Calculated properties

We ran PET-OMAD-S (machine-learned potential) on Nb2SiC (P63/mmc) (+1% biaxial strain in the (0001) plane) and found that its average volume per atom is 14 Å³ per atom. When SnSc2Te4 (I-4m2, no. 119) is calculated with rev-vdW-DF2, the average volume per atom is 31 Å³ per atom. We ran PBEsol on SrAlB2O6 (R-3, no. 148) (P = 2 GPa) and found that its average volume per atom is 11 Å³ per atom. We ran r2SCAN on Hf3Si (Cmcm, no. 63) and found that its average volume per atom is 19 Å³ per atom.